Cd3Pt4Ga (I4/mmm) | PBEsol (remark: without LO-TO splitting) | top zone-centre optical mode 196 cm⁻¹
cubic perovskite MgRbCl3, -1% biaxial strain in the (110) plane | r2SCAN (remark: without LO-TO splitting) | top zone-centre optical mode 290 cm⁻¹
V2Zn3O8 (P-1, triclinic) | PBE0 (remark: without LO-TO splitting) | top zone-centre optical mode 944 cm⁻¹
HgCaBr2 (R-3m, rhombohedral) | WC (remark: without LO-TO splitting) | top zone-centre optical mode 264 cm⁻¹
PdNiLa2 (P4/mmm, tetragonal) | PBEsol (remark: without LO-TO splitting) | top zone-centre optical mode 125 cm⁻¹
CdCs2S2 (Ibam, orthorhombic), -1.6% biaxial strain in the (010) plane | r2SCAN (remark: without LO-TO splitting) | top zone-centre optical mode 274 cm⁻¹
GaVZr (P4/nmm, tetragonal), on the lattice of ZrVSi | r2SCAN (remark: without LO-TO splitting) | top zone-centre optical mode 294 cm⁻¹
Zr2N2Te (P6_3/mmc, hexagonal), +1% biaxial strain in the (0001) plane | PBEsol (remark: without LO-TO splitting) | top zone-centre optical mode 586 cm⁻¹
VF5 (Cc, monoclinic), at 2 GPa | r²SCAN+D3(BJ) (remark: without LO-TO splitting) | top zone-centre optical mode 847 cm⁻¹
Cd3S2Te (Imm2, orthorhombic) | PBEsol (remark: without LO-TO splitting) | top zone-centre optical mode 280 cm⁻¹
ThRbCsGeS4 (P2/m, monoclinic) | r2SCAN (remark: without LO-TO splitting) | top zone-centre optical mode 301 cm⁻¹
Hg2MgTe3 (Cmc2_1, orthorhombic) | WC (remark: without LO-TO splitting) | top zone-centre optical mode 255 cm⁻¹
Rb2BaSn2Te4 (C2/m), on the lattice of Cs2BaSn2Te4 | HSE06 (remark: without LO-TO splitting) | top zone-centre optical mode 160 cm⁻¹
V2TiZrSi2 (P4mm, tetragonal) | r2SCAN (remark: without LO-TO splitting) | top zone-centre optical mode 406 cm⁻¹
Ga3AlAs4 (Cm), on the lattice of Ga3AlP4 | PBEsol (remark: without LO-TO splitting) | top zone-centre optical mode 405 cm⁻¹
blue gold (In2Au), -1.6% uniaxial strain along [111] | PBEsol+SOC (remark: without LO-TO splitting) | top zone-centre optical mode 128 cm⁻¹